DFT results

P_{Sn} in rutile SnO₂ (space group P4₂/mnm) (charge +1, no free-carrier scattering, 1e20 defects/cm³) was studied in PBEsol (partly with r²SCAN force constants) + T-matrix and Boltzmann transport (remark: the same calculation in r2SCAN missed its lab check on dopants that give free carriers; the defect's scattering is probably a little low), where its κ_lat perpendicular to c at room temperature equals 26.0 W/mK and its phonon thermal conductivity parallel to the c-axis at room temperature equals 36.8 W/mK.

Within HSE06 (partly with r²SCAN force constants) + T-matrix and Boltzmann transport, Ta_{In} in zinc-blende InAs (space group F4̄3m) (charge +2, no free-carrier scattering) (remark: the same calculation in r2SCAN missed its lab check on dopants that give free carriers; the defect's scattering is probably a little low; the change in the bonds probably reaches beyond the atoms calculated; from a small supercell, whose images affect the defect strongly) is found to have a κL at room temperature with 1 × 10¹⁷ defects/cm³ of 27.2 W/mK, a lattice thermal conductivity (LTC) with 1 × 10^18 defects/cm^3 at room temperature of 26.8 W/mK, a phonon contribution to the thermal conductivity at room temperature with 1 × 10¹⁹ defects per cm³ of 23.9 W/mK, a lattice contribution to the thermal conductivity at room temperature with 1 × 10²⁰ defects per cm³ of 14.0 W/mK and a kL (300 K, defect conc. 1e21 cm⁻³) of 5.78 W/mK.

Pt on C's site in 4H-SiC (space group P63mc) (4H polytype, quasi-cubic (k) C site, charge +2, no free-carrier scattering, 1e20 defects/cm³, averaged over directions) was studied in HSE06 (partly with r²SCAN force constants) + T-matrix and Boltzmann transport (remark: the same calculation in r2SCAN missed its lab check on dopants that give free carriers; the defect's scattering is probably a little low; from a small supercell, whose images affect the defect strongly), where its κ_lat at room temperature with boundary scattering (L = 20 nm) equals 23.9 W/mK, its κ_lat at room temperature with boundary scattering (L = 100 nm) equals 48.4 W/mK and its κ_lat at room temperature with boundary scattering (L = 1000 nm) equals 73.6 W/mK.

Within r²SCAN + T-matrix and Boltzmann transport, O_{N} in 2H-AlN (charge +1, no free-carrier scattering, 1e20 defects/cm³, averaged over directions) (remark: this method missed its lab check on dopants that give free carriers; the defect's scattering is probably a little low) is found to have a κ_lat at room temperature with the defect modeled as a pure force-constant perturbation of 300 W/mK.

Within HSE06 (partly with r²SCAN force constants) + T-matrix and Boltzmann transport, interstitial Zn in C (space group Fd-3m) (charge -1, 1 unpaired electron, no free-carrier scattering, 1e20 defects/cm³) (remark: the same calculation in r2SCAN missed its lab check on dopants that give free carriers; leaves out scattering by the defect's spin or reorientation; from a small supercell, whose images affect the defect strongly) is found to have a κ_lat at room temperature with boundary scattering (L = 20 nm) of 58.3 W/mK, a κ_lat at room temperature with boundary scattering (L = 100 nm) of 140 W/mK and a κ_lat at room temperature with boundary scattering (L = 1000 nm) of 241 W/mK.

Within r²SCAN + T-matrix and Boltzmann transport, Se_{O} in bixbyite In₂O₃ (space group Ia3̄) (neutral, 1e20 defects/cm³) (remark: this method missed its lab check) is found to have a lattice thermal conductivity at room temperature with defect scattering from the mass difference only of 13.0 W/mK and a κ_lat at room temperature with the defect modeled as a pure force-constant perturbation of 11.4 W/mK.

Mg_{In} in wurtzite InN (space group P6₃mc) (charge -1, no free-carrier scattering, 1e20 defects/cm³, averaged over directions) was studied in HSE06 (partly with r²SCAN force constants) + T-matrix and Boltzmann transport (remark: the same calculation in r2SCAN missed its lab check on dopants that give free carriers), where its lattice thermal conductivity at room temperature with defect scattering from the mass difference only equals 77.8 W/mK.

Within PBEsol (partly with r²SCAN force constants) + T-matrix and Boltzmann transport, Sb_{Ga} in beta-Ga₂O₃ (space group C2/m) (octahedral Ga site, charge +2, no free-carrier scattering, 1e20 defects/cm³, averaged over directions) (remark: the same calculation in r2SCAN missed its lab check on dopants that give free carriers; the defect's scattering is probably a little low) is found to have a κ_lat at room temperature with the defect modeled as a pure force-constant perturbation of 15.8 W/mK.

S_{Ge} in diamond-cubic Ge (space group Fd3̄m) (charge +1, 1 unpaired electron, no free-carrier scattering) was studied in r²SCAN + T-matrix and Boltzmann transport (remark: this method missed its lab check on dopants that give free carriers; leaves out scattering by the defect's spin or reorientation; sensitive to a small gap between the defect's levels), where its κL at room temperature with 1 × 10¹⁷ defects/cm³ equals 60.3 W/mK, its lattice thermal conductivity (LTC) with 1 × 10^18 defects/cm^3 at room temperature equals 59.3 W/mK, its phonon contribution to the thermal conductivity at room temperature with 1 × 10¹⁹ defects per cm³ equals 52.2 W/mK, its lattice contribution to the thermal conductivity at room temperature with 1 × 10²⁰ defects per cm³ equals 31.4 W/mK and its kL (300 K, defect conc. 1e21 cm⁻³) equals 11.2 W/mK.

Be_{Ge} in zinc-blende Ge₀.₅Si₀.₅ (space group F4̄3m) (ordered model, charge -2, no free-carrier scattering, 1e20 defects/cm³) was studied in HSE06 (partly with r²SCAN force constants) + T-matrix and Boltzmann transport (remark: the same calculation in r2SCAN missed its lab check on dopants that give free carriers; from a small supercell, whose images affect the defect strongly; the real, disordered material conducts heat much less well), where its κ_lat at room temperature with boundary scattering (L = 20 nm) equals 8.69 W/mK, its κ_lat at room temperature with boundary scattering (L = 100 nm) equals 20.4 W/mK and its κ_lat at room temperature with boundary scattering (L = 1000 nm) equals 45.0 W/mK.

As on In's site in ZnInGaO4 (space group R3m) (ordered model, charge +2, no free-carrier scattering, 1e20 defects/cm³, averaged over directions) was studied in r²SCAN + T-matrix and Boltzmann transport (remark: this method missed its lab check on dopants that give free carriers; the defect's scattering is probably a little low; the real, disordered material conducts heat much less well), where its κ_lat at room temperature with the defect modeled as a pure force-constant perturbation equals 21.7 W/mK.

Within PBEsol (partly with r²SCAN force constants) + T-matrix and Boltzmann transport, Sr_{Ga} in zinc-blende GaAs (space group F4̄3m) (charge -1, Sr relaxed off the site, no free-carrier scattering) (remark: the same calculation in r2SCAN missed its lab check on dopants that give free carriers; the defect's scattering is probably a little low; from a small supercell, whose images affect the defect strongly; rough, as an atom is too loosely held to be harmonic) is found to have a κL at room temperature with 1 × 10¹⁷ defects/cm³ of 35.7 W/mK, a lattice thermal conductivity (LTC) with 1 × 10^18 defects/cm^3 at room temperature of 33.7 W/mK, a phonon contribution to the thermal conductivity at room temperature with 1 × 10¹⁹ defects per cm³ of 26.0 W/mK, a lattice contribution to the thermal conductivity at room temperature with 1 × 10²⁰ defects per cm³ of 13.4 W/mK and a kL (300 K, defect conc. 1e21 cm⁻³) of 4.76 W/mK.

Within HSE06 (partly with r²SCAN force constants) + T-matrix and Boltzmann transport, Ti_{Ga} in zinc-blende GaP (charge +1, no free-carrier scattering, 1e20 defects/cm³) (remark: the same calculation in r2SCAN missed its lab check on dopants that give free carriers; the defect's scattering is probably a little low; from a small supercell, whose images affect the defect strongly) is found to have a κ_lat at room temperature with the defect modeled as a pure force-constant perturbation of 52.4 W/mK.

Within HSE06 (partly with r²SCAN force constants) + T-matrix and Boltzmann transport, Sn_{Hf} in baddeleyite-type HfO₂ (neutral, 1e20 defects/cm³, averaged over directions) (remark: the same calculation in r2SCAN missed its lab check; the host's anharmonic force constants fit less well than usual) is found to have a κ_lat at room temperature with boundary scattering (L = 20 nm) of 5.17 W/mK, a κ_lat at room temperature with boundary scattering (L = 100 nm) of 7.92 W/mK and a κ_lat at room temperature with boundary scattering (L = 1000 nm) of 10.9 W/mK.

Within HSE06 (partly with r²SCAN force constants) + T-matrix and Boltzmann transport, N_{O} in baddeleyite (ZrO₂) (threefold O site, charge -1, no free-carrier scattering, 1e20 defects/cm³, averaged over directions) (remark: the same calculation in r2SCAN missed its lab check on dopants that give free carriers; the defect's scattering is probably a little low; the host's anharmonic force constants fit less well than usual) is found to have a κ_lat at room temperature with the defect modeled as a pure force-constant perturbation of 10.8 W/mK.

Se_{As} in zinc-blende AlAs (charge +1, no free-carrier scattering, 1e20 defects/cm³) was studied in PBEsol (partly with r²SCAN force constants) + T-matrix and Boltzmann transport (remark: the same calculation in r2SCAN missed its lab check on dopants that give free carriers; the change in the bonds probably reaches beyond the atoms calculated), where its lattice thermal conductivity at room temperature with defect scattering from the mass difference only equals 70.2 W/mK.